K2Mo3As3 (P-6m2)
functional: DFT (PBE)
formation enthalpy: -0.35 eV atom⁻¹